Calculated properties

monoclinic HfO2 (space group P21/c), interstitial Ru, charge +1, spin 1/2, about Ci symmetry, nucleus: Hf with 7 O at 2.04 to 2.24 Å, 7.03 Å from the atom with the most spin, mean of 2 alike
functional: PBEsol on HSE06 geometries
remark: hardly checked against measurements for such a metal; the isotropic part lacks core polarization
¹⁷⁷Hf isotropic hyperfine parameter a$_{iso}$: 2.55 MHz
¹⁷⁷Hf anisotropic hyperfine parameter b (A∥ = a + 2b): 0.11 MHz